{"formula": "trigonal ordered Pb2CdSe0.5Te2.5", "sg": "P3m1", "xc": "PET-OMat-S (machine-learned potential)", "Hill shear modulus [GPa]": 9.50, "Young's modulus E in the Hill approximation [GPa]": 26.46, "C11 [GPa]": 50.64, "C12 [GPa]": 39.71, "C13 [GPa]": 32.54, "C33 [GPa]": 59.12}
{"formula": "CdHgZnSe3", "sg": "Imm2", "xc": "DFT (PBEsol)", "Hill shear modulus [GPa]": 17.95, "Young's modulus E in the Hill approximation [GPa]": 48.61, "ν (Hill average)": 0.354, "vL (polycrystal) [km s⁻¹]": 3.503, "polycrystalline shear wave velocity [km s⁻¹]": 1.665, "Debye characteristic temperature from elastic data [K]": 187.5}
{"formula": "triclinic PbB2ZrS3O3", "sg": "P1", "xc": "DFT (PBEsol)", "Hill shear modulus [GPa]": 24.55, "Young's modulus E in the Hill approximation [GPa]": 61.34, "highest phonon frequency at q = 0 for the cell used in the calculation [cm-1]": 1248, "excess enthalpy over a mechanical mixture of R-3 PbB2ZrO6 and R-3 PbB2ZrS6 [meV per atom]": -13.15, "ν (Hill average)": 0.249, "vL (polycrystal) [km s⁻¹]": 4.003}
{"formula": "rhombohedral FrKCl2", "sg": "R-3m", "xc": "PET-MAD-S 1.6+D3(BJ) (machine-learned potential)", "Hill shear modulus [GPa]": 7.46, "Young's modulus E in the Hill approximation [GPa]": 19.23, "C11 [GPa]": 23.62, "C12 [GPa]": 8.04, "C13 [GPa]": 12.09, "C33 [GPa]": 25.72}